DFT-r2SCAN run on diffusion of Si along the Σ9 (114)[1-10] symmetric tilt grain boundary of fcc Rh (remark: this method missed its lab check) finished: substitutional silicon energy relative to the most stable silicon state there = 0.00 eV, energy of the Si_Rh–V_Rh pair relative to the most stable Si state there = 0.93 eV, energy of the Si interstitial/interstitialcy relative to the lowest-energy Si configuration there = 1.52 eV
DFT-PBEsol run on Si diffusion in bulk Al (remark: the same calculation in r2SCAN missed its lab check) finished: substitutional silicon energy relative to the most stable silicon state there = 0.00 eV, energy of the Si_Al–V_Al pair relative to the most stable Si state there = 0.71 eV